When a hole-induced peroxide defect (self-trapped holes, net charge +2) in amorphous InGaZnO₄ generated by melt quenching at 3 K/ps (charge +2, as a peroxide ion, with O bonded to Zn at 2.23 Å, In at 2.26 Å, In at 2.30 Å, and O bonded to Ga at 1.97 Å, Zn at 2.12 Å, Zn at 2.41 Å) is calculated with DFT-r2SCAN (remark: a learned potential made the glass), the oxygen–oxygen bond length is 1.498 Å, the highest harmonic vibrational frequency of the defect atoms (host fixed) is 824 cm-1 and the average Bader charge of those O atoms is -0.70 e.